Simulation summary

Calculations on the H_i-V_Sb complex in zinc-blende GaSb (charge +2, C3v symmetry, local vibrational mode: the highest of 2, mainly a stretch of Ga-H) with DFT-r2SCAN yield a fraction of the mode's kinetic energy localized on the defect's H atom of 0.99 and an angular deviation from ⟨111⟩ of the motion of the hydrogen atom in the defect of 0 degrees.
Calculations on a Zn atom (bonded to 4 O; 3.42 Å from the defect) at interstitial H (charge -1; as a hydroxyl; nearest metals Zn at 2.5 Å, Ga at 2.5 Å, Zn at 2.5 Å, Ga at 2.7 Å and Zn at 3.0 Å) in amorphous In-Ga-Zn oxide (In:Ga:Zn = 1:3:6) with HSE06 on r2SCAN geometries (remark: such values missed their lab check; a learned potential made the glass; metals trap two of the electrons, and in HSE06 such forms are almost never as stable as charge +1; includes a lasting rearrangement of the glass) yield a ⁶⁷Zn NMR quadrupolar coupling parameter C_Q of 17.1 MHz.
Calculations on gaseous RhHCl2 (name: dichlorohydridorhodium) with G0W0@ωB97X-D3(BJ)//ωB97X-D3(BJ) (remark: not checked against measurements; a ground state's spin is unsure) yield a BE of occupied level 13 (levels counted from the highest, degeneracies grouped) of 14.1 eV, a BE of occupied level 14 (levels counted from the highest, degeneracies grouped) of 14.2 eV, a BE of occupied level 15 (levels counted from the highest, degeneracies grouped) of 14.8 eV, a BE of occupied level 16 (levels counted from the highest, degeneracies grouped) of 14.8 eV, a BE of occupied level 17 (levels counted from the highest, degeneracies grouped) of 15.2 eV and a BE of occupied level 18 (levels counted from the highest, degeneracies grouped) of 24.7 eV.
Calculations on the ligand transfer F* + BCl3 → Cl* + BFCl2, which hands Cl to a top Cd atom (originally bonded to 7 F) on CdF2(111) (periodic surface cell, 1.50 nm² in area) with RPBE//r2SCAN+rVV10 (remark: not checked against measurements) yield an energy of the deepest well located, relative to the separated reactants of -1.48 eV and a reaction energy from the deepest bound state found to the separated products of 0.41 eV.
With DFT-r2SCAN, we obtain for CdTe in F-43m ([221] tensile deformation with full transverse and shear relaxation) a relative change in volume ΔV/V0 under 1% tensile strain of 0.4 %, a relative change in volume ΔV/V0 under 2.5% tensile strain of 0.9 %, a relative change in volume ΔV/V0 under 5% tensile strain of 1.7 %, a relative change in volume ΔV/V0 under 7.5% tensile strain of 2.5 %, a relative change in volume ΔV/V0 under 10% tensile strain of 3.1 % and a relative change in volume ΔV/V0 under 12.5% tensile strain of 3.5 %.
With ωB97M-V/SMD//B3LYP-D4, we obtain for the aqueous cleavage of the Si-Si bond of SiH(SiH3)F-SiH3 (a cluster model of silicon) by acid hydrolysis with H3O⁺ (3 further explicit waters, etchant at 1 mol/L, associative path) (remark: this method missed its lab check; probably too high, as the hydronium must stay beside the bond) a reactant-complex free energy at 25 °C, referenced to the free reactants of 38.4 kJ mol⁻¹, a ΔGIM relative to the sum of the isolated reactants (adduct intermediate, T = 25 °C) of 58.5 kJ mol⁻¹, a Gibbs free energy change from the separate reactants to transition state 2 (Si–Si bond rupture with 2 H transfers) at 25 °C of 157.8 kJ mol⁻¹ and a G_rel of the product complex (25 °C, reference: infinitely separated reactants) of -56.5 kJ mol⁻¹.
With binary-encounter-Bethe (BEB) theory on G0W0 levels//ωB97X-D3(BJ), we obtain for gaseous MnCp(CO)(NH3) (name: ammine(carbonyl)(cyclopentadienyl)manganese) (remark: not checked against measurements; a ground state's spin is unsure) a maximum total EI cross section of 24.4 Å² and an electron energy E_max at peak ionization cross section of 78 eV.
With r2SCAN with HSE06 band edges, we obtain for interstitial Mo in Zn4SeS3 in P-43m (an ordered alloy) (remark: a lower state may be missing; less sure for a partly filled d or f shell; an unsure finite-size correction; the host's gap may be too narrow) a (+3/+2) CTL above the VBM of 0.80 eV and a (+3/+2) CTL below the CBM of 2.24 eV.
Calculations on InAs in F-43m ([111] compression with full transverse and shear relaxation) with DFT-r2SCAN yield a lateral strain in the [1-10] direction at 0.8% axial compression of 0.2 %, a lateral strain in the [1-10] direction at 2% axial compression of 0.5 %, a lateral strain in the [1-10] direction at 4% axial compression of 1.0 %, a lateral strain in the [1-10] direction at 6% axial compression of 1.5 %, a lateral strain in the [1-10] direction at 8% axial compression of 2.1 % and a lateral strain in the [1-10] direction at 10% axial compression of 2.7 %.
With r2SCAN+rVV10, we obtain for a C atom (bonded to 3 H and N) of intact adsorbed HNEtMe on bare Rh(111) (coverage 1.01 per nm²) a shortest C–H bond length of 1.09 Å, a max. C-H bond distance of 1.10 Å, a d_C-N of 1.47 Å and a height above the topmost non-hydrogen atom of the adsorbate-free surface of 3.0 Å.
Calculations on the ligand transfer F* + SiHCl(CH3)2 → H* + SiFCl(CH3)2, which hands H to a top Al atom (originally bonded to 6 F) on six-coordinate site of α-AlF3(01-12) (periodic surface cell, 1.92 nm² in area) with rev-vdW-DF2//r2SCAN+rVV10 (remark: r2SCAN+rVV10 missed its lab check on barriers; a higher saddle may lie on the way; a lower path may exist; the barrier may be largely the molecule's release from another site) yield a forward activation barrier starting from the adsorbed reactant of 0.94 eV, an ETS − E_separated reactants of 0.01 eV, a reverse barrier height referenced to the adsorbed products of 0.81 eV and a largest cumulative energy rise from any state to a later one on the reaction and desorption pathway of 1.36 eV.
Calculations on an isolated 0.37 nm thick (10-10) slab of TaSi2 in P6_222 (5 atomic layers, symmetric Si termination, as-cut d12 = 0.66 Å to the subsurface Si layer, T = 300 K, I ∥ [1-210]) with PBEsol on rescaled r2SCAN geometries (remark: not checked against measurements) yield a ballistic-limit G/W (chemical potential shift Δμ = -0.2 eV) of 3.19 G₀/nm, a ballistic-limit G/W (chemical potential shift Δμ = -0.1 eV) of 2.88 G₀/nm, a ballistic-limit G/W (chemical potential shift Δμ = +0.1 eV) of 2.96 G₀/nm and a ballistic-limit G/W (chemical potential shift Δμ = +0.2 eV) of 2.60 G₀/nm.